DFT results

When Mo-doped Zn2SnO4 (P4122), 25% Mo_Sn, 3.1×10²¹ cm⁻³ (periodically repeated neutral dopants, lattice constants fixed at the undoped r2SCAN values, no SOC) is calculated with LAK on r2SCAN geometries (remark: not checked against measurements), the calculated mean energy of the majority-spin Mo d level in the gap (above the valence band edge) is 1.66 eV, the calculated bottom of the majority-spin Mo d level in the gap (above the valence band edge) is 1.51 eV, the calculated top of the majority-spin Mo d level in the gap (above the valence band edge) is 1.79 eV, the filling of the majority-spin Mo d level in the gap is 100 % and the share on Mo of the majority-spin Mo d level in the gap is 72 %.